crystal & space group & system & theory & remark & result \\
\hline
trimethyl(pyrrolidino)silane adsorbed on amorphous SiO2 with 2.1 OSiMe3 and 2.1 OH per nm² & - & not dissociated, surface concentration 0.69E14 cm-2 & HSE06-D3//r2SCAN+rVV10 & not checked against measurements; one small patch, and a learned potential made the glass; the surface is metastable, as it has a lower form & adsorption energy (negative if bound) -0.77 eV \\
4H-type CdSnO$_3$ & - & at equilibrium lattice parameters & DFT-LDA & not checked against measurements; the 4H hexagonal cell's phonons weren't tested & energy relative to the perovskite phase 347.5 meV per formula unit \\
Rh self-adatom on Rh(111) with 25 at.% Ge in the outermost layer & - & - & DFT (PBEsol) & the same calculation in r2SCAN+rVV10 missed its lab check on metal adatoms; the added element's arrangement is assumed & adsorption energy from the free atom (negative if bound) -5.149 eV \\
clean (110)-oriented NiAl surface & - & C atom (bonded to 3 H and C; one of 2 alike) of intact adsorbed SiH3(NEt2), surface coverage 1.08 nm⁻² & PBEsol ΔSCF on r2SCAN+rVV10 geometries & not checked against measurements; the hole is probably overscreened in this small cell & core-level C 1s binding-energy shift (relative to C bonded to 3 H and C in gaseous SiH3(NEt2), after adding the adsorbate-free surface's work function) -0.68 eV \\
isolated Cs atom on a suspended pristine 1H-MoS$_2$ monolayer & - & where the adatom comes to rest & r2SCAN+rVV10 & - & Bader charge of Cs 0.91 e; shortest Cs-S distance 3.40 Å \\
Mo(110) (clean surface) & - & C atom (bonded to H, C and S, and to Mo of the surface) of intact adsorbed thiophene, surface coverage 0.89 nm⁻² & RPBE ΔSCF on r2SCAN+rVV10 geometries & its lab check passed, but had no case like this; at best metastable, as a reacted form is lower & core-level C 1s binding energy (from the Fermi level, calibrated to one measured line) 284.17 eV \\
vacuum-separated ZrO$_2$ (011) slab containing 8 cation layers and constructed from the monoclinic structure (space group P21/c) & - & 1×2 surface cell, no adsorbates & r2SCAN+rVV10 & not checked against measurements & mean cation Bader charge in cation layer 1 (counted from the surface, mean of both faces) 2.60 e; mean cation Bader charge in cation layer 2 (counted from the surface, mean of both faces) 2.66 e; mean cation Bader charge in cation layer 3 (counted from the surface, mean of both faces) 2.67 e; mean cation Bader charge in cation layer 4 (counted from the surface, mean of both faces) 2.67 e \\
wurtzite GaN doped with 8.33% B on the cation sites & - & (0001) layer, +3% biaxial strain, one quasi-random Ga$_{44}$B$_4$N$_{48}$ structure, lowest polarization-inversion path found with no constraint on the path, 48 formula units & HSE06 on r2SCAN+rVV10 geometries & - & computed band gap (at the transition state) 3.03 eV \\
amorphous In-Zn oxide (In:Zn = 2:1) & - & In atom (bonded to 6 O; 3.25 Å from the defect) at an O vacancy (charge +2; the missing O was bonded to 3 In; nearest metals In at 2.2 Å, In at 2.2 Å, In at 2.8 Å, In at 3.3 Å and In at 3.6 Å) & HSE06 on r2SCAN geometries & such values missed their lab check, which had only other elements; a learned potential made the glass; includes a lasting rearrangement of the glass & quadrupole coupling C_Q of ¹¹⁵In -243 MHz \\
electron-induced heterolytic cleavage HfF$_3$(OH) → HfF$_2$(OH)⁺ + F⁻ in the gas phase & - & - & CCSD(T)//ωB97X-D3(BJ) & not checked against measurements & thermochemical threshold energy at 0 K 11.06 eV \\
bare Cu(111) slab & - & reaction HfCp2Cl2 → Hf(C5H5)2Cl* + Cl* (HfCp2Cl2 = dichlorobis(cyclopentadienyl)hafnium) at a full inhibitor layer of aniline (bound by aniline → C6H6N* + ½ H2; 5.4 per nm²), less one molecule per cell,, 10 Pa gas pressure, 1.48 nm² cell & transition-state theory on rev-vdW-DF2//r2SCAN+rVV10 & not checked against measurements; a surface atom is drawn up, over an unknown barrier; from a constrained structure, not a true saddle; with estimated vibrations & log10 of the rate constant of the reaction from the adsorbed state in s⁻¹ (250 °C) -13.5 \\
gaseous Pt(OH)⁻ & - & singlet, anion of: hydroxoplatinum & PBE0-D3(BJ)//ωB97X-D3(BJ) & - & electronic energy of the triplet relative to the singlet 0.41 eV \\
V_O defect in the interface region of a-Al$_2$O$_3$ on a-InGaZnO$_4$ & - & at a depth of 3.9 Å in amorphous InGaZnO$_4$ from interface 2, with 3 Ga and 1 Zn nearest neighbors, E$_F$ = E$_{VBM}$ of a-InGaZnO$_4$, relative to molecular O$_2$ & r2SCAN meta-GGA & one site in one model; not checked against measurements & formation energy (charge 0) 4.17 eV \\
initially bare RuAl(110), after adsorbing 16.0 F per nm² & - & removal of one surface atom as AlF3(g), 1.00 nm² cell & rev-vdW-DF2//r2SCAN+rVV10 & not checked against measurements; a rebuilt layer, which a real surface needn't reach; an upper bound; r2SCAN+rVV10's magnetism here may be an artefact & removal energy (at the easiest site found, with any ligands taken from the surface) 2.35 eV \\
indium nitride & P6$_3$mc, No. 186 & [0001](10$\bar{1}$0) slip, d = 2.05 Å between the atomic planes on either side of the cut & HSE06 on r2SCAN geometries & not checked against measurements; a relaxation didn't converge; the cell has little or no gap; the crystal came apart on this path, so it's no barrier to slip & unstable stacking fault energy (relaxed only along the normal) 3260 mJ/m² \\
polar orthorhombic (Pca2_1) ZrO$_2$, Al on 3.12% of cation sites, Y on 3.12% of cation sites, compensating O vacancies on 1.56% of O sites & - & zero pressure, one Zr$_{30}$AlYO$_{63}$ SQS & HSE06 on r2SCAN+rVV10 geometries & not checked against measurements & computed band gap (counting any defect levels) 5.19 eV \\